First-principles data

According to HSE12s, tetragonal TiRhAgAl intermetallic (I-4m2, tetragonal) (on the lattice of TiCoAgAl) (remark: doubtful: it relaxed to a cell whose proportions differ from the given one's by over 8%) has a density of states within about 0.2 eV of the Fermi level of 0.596 states/eV per atom and a mean Fermi velocity of 3.478 10⁵ m/s.
According to r2SCAN+D4, CdAl2C (P63/mmc) has a density of states within about 0.2 eV of the Fermi level of 0.283 states/eV per atom.
At the DFT (PBEsol) level, orthorhombic CuAuIn intermetallic (Imma, orthorhombic) (remark: doubtful) shows a density of states within about 0.2 eV of the Fermi level of 0.254 states/eV per atom.
According to revTPSS, tetragonal indium aluminum selenide (InAlSe2) (P4/mmm, tetragonal) has a density of states within about 0.2 eV of the Fermi level of 0.451 states/eV per atom and a mean Fermi velocity of 8.166 10⁵ m/s.